Calculated properties

Crystal & Symmetry & System & Functional & Result \\
\hline
defect chalcopyrite CdIn2Te4 & I-4 & (102) surface & r2SCAN+rVV10 & surface energy per unit area 0.49 J m⁻² \\
Ti$_3$Fe$_3$AlSb$_3$ & Imm2 & - & r²SCAN & theoretical density 7.31 g cm⁻³; energy relative to competing phases 182 meV per atom; cohesive energy per atom 4.16 eV per atom \\